[RPBE ΔSCF on r2SCAN+rVV10 geometries] pristine Rh(111), surface Rh atom (bonded to 9 Rh, and to C and Hf of the adsorbate; 0.3 Å above the adsorbate-free surface's top heavy atom) beside intact adsorbed HfCp(NMe2)3, coverage 1.01 per nm² (remark: its lab check passed, but had no case like this; partly dissociated, with a bond stretched by over 18%): Rh 3d5/2 binding energy (referenced to the Fermi level, calibrated to one measured line) = 307.14 eV, Rh 3d5/2 core-level shift with respect to the substrate line = -0.08 eV